Simulation summary

Calculations on Y4AsP2Sb (Imma) (Imma order with 62% unlike pairs) with PBEsol yield an energy relative to the ordered Cmmm structure of 19.10 meV/atom.
Calculations on CsRbF4 (C2/m) with HSE06 (remark: doubtful: it includes the strain energy of another functional's geometry) yield an energy relative to the ordered Cmmm structure of -51.85 meV/atom.